Compound	Symmetry	System	Method	Remark	Result
ordered AgTa0.5Nb0.5O3	R3	-	r²SCAN	doubtful: it includes the strain energy of another functional's geometry	energy of formation -2.1 eV/atom
Ba2LaSbO6	Fm-3m	-	MACE-MPA-0+D3(BJ) (machine-learned potential)	-	longitudinal speed of sound in a polycrystal 5.526 km/s; transverse speed of sound in a polycrystal 2.932 km/s; elastic Debye temperature 384.1 K
VW2S5Se	-	sheet, on the lattice of NbW2S5Se	PBE	-	density of states within about 0.2 eV of the Fermi level 0.343 states/eV per atom; spin polarisation near the Fermi level -0.07 %; largest spin moment on one atom 0.337 μB
Al2B4N3P3	Amm2	-	LAK	doubtful: it includes the strain energy of another functional's geometry	energy of formation -0.4 eV/atom